Computed values

formula & symmetry & case & theory & remark & result \\
\hline
amorphous InGaZnO$_{4}$ with 6.9 OH/nm² & - & band of the antisymmetric deformation of CH3 bonded to Sn (6 modes per cell) at the reacting site before the step O-SnMe3* + H2O → O-SnMe2(OH)* + CH4 (earlier: SnMe4 binds at O-H and loses Me as CH4), 1.2 nm² per periodic cell & r2SCAN+rVV10 & such values missed their lab check in r2SCAN+rVV10; one small patch, and a learned potential made the glass & harmonic band position averaged over modes with intensities as weights 1439 cm⁻¹; harmonic wavenumber ν̃ of the deuterated analogue (D instead of H) 1040 cm⁻¹ \\
polar orthorhombic hafnium oxide & #29 & Mg$_{\mathrm{Hf}}$–V$_{\mathrm{O}}$ pair, charge -1, spin 1/2, on the O site with 3 Hf at a mean 2.10 Å, about C1 symmetry, nucleus: O with 2 Hf at 2.00 to 2.08 Å and 1 Mg at 2.12 Å, 3.18 Å from the atom with the most spin & r2SCAN on HSE06 geometries & the electron may be partly the host's own & N↑ − N↓ in the atom's Voronoi cell 0.041 electrons \\
gas-phase ligand exchange Al(CH3)2Cl + Si(CH3)3(N(CH3)2) → Al(N(CH3)2)(CH3)2 + SiCl(CH3)3 & - & - & PW6B95-D3(BJ)//ωB97X-D3(BJ) & not checked against measurements & H(products) − H(reactants) at 298 K 16.5 kJ/mol \\
ZrSiO$_{4}$ (zirconium silicate) & #141 & La$_{\mathrm{Zr}}$–V$_{\mathrm{O}}$ pair, charge 0, spin 1/2, about Cs symmetry, nucleus: O with 1 Si at 1.61 Å, 1 Zr at 2.18 Å and 1 La at 2.31 Å, 5.7 Å from the atom with the most spin & DFT-HSE06 & this charge is never the stable one & l = 1 component of the spin population in the atom's PAW sphere 0.003 electrons \\
ZrSi2 & Cmcm & B migration by the interstitial mechanism, at rest B takes a site of Si and pushes that atom out & PBEsol on rescaled r2SCAN geometries & not checked against measurements; an unconverged hop may be higher & migration barrier for 3D diffusion without ZPE correction 1.29 eV; migration energy E$_{m}$ for three-dimensional diffusion including r2SCAN ZPE 1.30 eV \\
a single Au adatom on Pt(111) under 3% of biaxial tension & - & - & RPBE & the same calculation in r2SCAN+rVV10 missed its lab check on metal adatoms; the program warned about an electronic state & adatom adsorption energy E$_{ads}$ (gas-phase atom as zero, negative if bound) -2.538 eV \\
O-site N near the a-Al$_{2}$O$_{3}$/a-InGa$_{3}$Zn$_{2}$O$_{8}$ interface & - & d = 2.5 Å from interface 1 into a-InGa$_{3}$Zn$_{2}$O$_{8}$, first shell 2 Ga / 2 Zn & DFT-HSE06 & one site in one model; this method missed its lab check & isotropic 14N hyperfine splitting constant of the atom bearing the most spin density, in the +4 charge state 44.2 MHz \\
O-site N near the a-Al$_{2}$O$_{3}$/a-InGaZnO$_{4}$ interface & - & in the amorphous InGaZnO$_{4}$, 0.6 Å away from interface 2 & DFT-HSE06 & one site in one model; a metastable level; the glass itself may hold the carrier; includes a wider rearrangement of the stack; an unsure charge correction; this method missed its lab check & (+3/+2) charge transition level above the a-InGaZnO$_{4}$ VBM 1.63 eV; (+2/+1) charge transition level above the a-InGaZnO$_{4}$ VBM 0.77 eV \\
β-Si$_{3}$N$_{4}$(0001) slab with 6.0 Si–H groups and 6.0 NH groups per nm² & - & recoil ejection of H from the surface, H bonded to 1 surface N atom and 0.37 Å lower than the highest atom, initial velocity along the outward normal, 1.50 nm² supercell, T = 0 K & r2SCAN+rVV10 on r2SCAN geometries & not checked against measurements & neutral H removal energy at frozen geometry 4.85 eV \\
α-Al2O3 & R-3c & Hf migration by the interstitial mechanism, path: the lowest for long-range travel along one line, charge +2 & DFT-r2SCAN & not checked against measurements & diffusion energy barrier 2.80 eV; volume of migration, defined as +∂E$_{m}$/∂p 0.4 Å3; biaxial strain sensitivity of the activation energy for migration, (001) plane, tension positive -65 meV/%; minimum strain derivative of the migration barrier over orientations, uniaxial stress along [100] (tensile strain positive) -76 meV/%; highest change in migration barrier per unit tensile strain over all orientations, uniaxial stress along [100] 29 meV/% \\
fluorine-passivated Si(100)-2×1 surface with a single F on every dimer atom & - & C atom (in C2H4; bonded to 2 H and C, and to Si of the surface; one of 2 alike) of reacted C2H4 (inserted into a surface Si-Si bond), θ = 0.85 nm⁻² & HSE06 ΔSCF on r2SCAN+rVV10 geometries & other products may be lower & C 1s core-level binding energy (CLBE, from the surface's pre-adsorption vacuum level, aligned to one measured peak) 290.52 eV \\
gas-phase oxidative addition Cu(hfac) + CH3CH2I → Cu(C2H5)(hfac)I & - & hfac: hexafluoroacetylacetonate & transition-state theory with Eckart tunneling on r2SCAN-D4//ωB97X-D3(BJ) & the same calculation in ωB97M-V missed its lab check on rates; overstated, as the saddle lies below the reactants; may be far slower at low pressure; backside and radical paths weren't searched & log₁₀ of the rate coefficient in cm³ molecule⁻¹ s⁻¹ at 100 °C in the high-pressure limit -9.7; log₁₀ of the rate coefficient in cm³ molecule⁻¹ s⁻¹ at 200 °C in the high-pressure limit -9.6; log₁₀ of the rate coefficient in cm³ molecule⁻¹ s⁻¹ at 300 °C in the high-pressure limit -9.6; log₁₀ of the rate coefficient in cm³ molecule⁻¹ s⁻¹ at 400 °C in the high-pressure limit -9.5 \\
InAs(110) (clean surface) & - & C atom (in C2H5Zn; bonded to 3 H and C) of the adsorbed product of the step ZnEt2 → ZnEt* + Et*, θ = 0.64 nm⁻² & r2SCAN ΔSCF on r2SCAN+rVV10 geometries & not checked against measurements; the product may have lower forms & core-level C 1s binding-energy shift relative to C bonded to 3 H and C in gaseous ZnEt2 -0.78 eV; initial-state part of the C 1s shift (relative to C bonded to 3 H and C in gaseous ZnEt2) 0.65 eV; C 1s CLS, final-state part, vs. C bonded to 3 H and C in ZnEt2(g) -1.43 eV \\
low quartz (silica) & - & Hf$_{\mathrm{Si}}$–Mg$_{\mathrm{Si}}$ pair, charge -1, spin 1/2, about C1 symmetry, nucleus: O with 1 Si at 1.58 Å and 1 Mg at 1.88 Å, 2.41 Å from the atom with the most spin & DFT-HSE06 & HSE06, which gave the structure, may spread the hole too far & smallest-magnitude principal value of the ¹⁷O hyperfine tensor -12.2 MHz; principal component of A(¹⁷O) with the second-largest magnitude -12.8 MHz; ¹⁷O HFC principal value A$_{ii}$ (greatest in magnitude) -103 MHz; core-polarization contribution to the ¹⁷O isotropic hyperfine coupling constant 25.1 MHz \\
Ba-doped polar orthorhombic Hf$_{0.75}$Zr$_{0.25}$O$_{2}$ (Pca2₁) with Ba on 6.25% of cation sites and charge-compensating vacancies on 3.12% of O sites & - & fully relaxed, one Hf$_{23}$Zr$_{7}$Ba$_{2}$O$_{62}$ SQS, lowest unconstrained polarization switching pathway found for 32 f.u. & HSE06 on r2SCAN+rVV10 geometries & not checked against measurements & polarization switching barrier 32.8 meV per formula unit \\
hexagonal gallium nitride & - & Zn$_{\mathrm{Ga}}$–V$_{\mathrm{Ga}}$ pair, spin state with total moment 2 μB for defect charge -2 and 1 μB for defect charge -3, metastable form of the defect at charge -3 & DFT-HSE06 & the pair isn't bound at some charges & mass-weighted displacement ΔQ between charge states -2 and -3 1.68 amu^½ Å; ΔR$_{max}$ between charge states -2 and -3 0.11 angstrom \\
O vacancy in the interfacial region between HfO$_{2}$ and the In-terminated InP(001) substrate & - & 2.1 Å into the amorphous HfO2 from interface 1, the upper cation-terminated (001) face of InP against HfO2, at a site bonded to 3 Hf & DFT-r2SCAN & one site in one model; shallow levels aren't counted; includes a wider rearrangement of the stack; a lower structure may be missing & q (E$_{VBM}$ ≤ E$_{F}$ ≤ E$_{CBM}$, InP) 2 e \\
θ-tantalum nitride & #187 & migration of the Cr$_{\mathrm{Ta}}$–V$_{\mathrm{Ta}}$ pair, path: the lowest for long-range travel within one plane & DFT-r2SCAN & a doubtful electronic state; not checked against measurements & lowest principal value of the elastic dipole difference, saddle point minus orientation-averaged ground state (positive = expansive) 0.6 eV; second-largest eigenvalue of the migration dipole tensor P$_{sad}$ − ⟨P$_{gs}$⟩, ground state averaged over its orientations, positive sign for dilation 4.1 eV; highest principal value of the activation elastic dipole tensor (saddle point minus orientation-averaged ground state, positive for expansion) 17.8 eV \\
zincite (zinc oxide) & - & N$_{\mathrm{i}}$ defect, charge 0, spin 1/2, about Cs symmetry, nucleus: O with 1 N at 1.36 Å and 2 Zn at 1.97 Å, 1.36 Å from the atom with the most spin & DFT-HSE06 & - & ¹⁷O Fermi contact term -20.0 MHz; anisotropic ¹⁷O hyperfine coupling constant b (A∥ = a + 2b) -34.3 MHz; e²qQ/h for ¹⁷O 11.9 MHz; η$_{Q}$ 0.86; N↑ − N↓ in the atom's Voronoi cell 0.173 electrons; s-orbital spin population in the atom's PAW sphere 0.003 electrons \\
amorphous gallium zinc oxide with an atomic Ga:Zn ratio of 5:1 & - & Ga atom (bonded to 4 O at 1.78 to 1.87 Å), defect-free, melt-quenched sample 5 & DFT-r2SCAN & such values missed their lab check; a learned potential made the glass; the sign means little, as η is near 1 & ⁷¹Ga QCC (C_Q) -16.2 MHz; asymmetry parameter η of the electric field gradient tensor 0.99 \\
amorphous indium zinc oxide with an atomic In:Zn ratio of 5:1 & - & In atom (bonded to 7 O; 3.62 Å from the defect) at an O vacancy (charge 0; the missing O was bonded to 3 In and 1 Zn; nearest metals In at 2.0 Å, In at 2.2 Å, In at 2.5 Å, Zn at 3.3 Å and In at 3.5 Å) & LAK on r2SCAN geometries & such values missed their lab check, which had only other elements; a learned potential made the glass; it may ionize in a larger cell; the sign means little, as η is near 1 & ¹¹⁵In C_Q 176 MHz \\
gas-phase dissociative electron attachment e⁻ + SbMe2(tBu) → SbMe(tBu)⁻ + CH3 & - & - & ωB97M-V//ωB97X-D3(BJ) & not checked against measurements & minimum energy thermochemically required for the reaction at 0 K 1.52 eV \\
the gas-phase dissociative ionization e⁻ + Mn(EtCp)(OH) → Mn(OH) + EtCp⁺ + 2 e⁻ & - & - & ωB97M-V//ωB97X-D3(BJ) & not checked against measurements; a ground state's spin is unsure & minimum energy thermochemically required for the reaction at 0 K 11.20 eV \\
non-crystalline In–Ga–Zn oxide with [In]:[Ga]:[Zn] = 1:3:6 & - & Zn atom (bonded to 4 O; 3.24 Å from the defect) at an O vacancy (charge 0; the missing O was bonded to 3 In and 1 Zn; nearest metals In at 2.0 Å, Zn at 2.4 Å, In at 2.5 Å, In at 2.5 Å and In at 3.0 Å) & DFT-r2SCAN & not checked against measurements; a learned potential made the glass; it may ionize in a larger cell; with the core hole its sign may differ & initial-state Zn 1s core-level binding energy shift relative to the Zn average in the defect-free film 0.25 eV; Zn 1s binding energy shift in the initial-state approximation, relative to the same atom without the defect 0.10 eV \\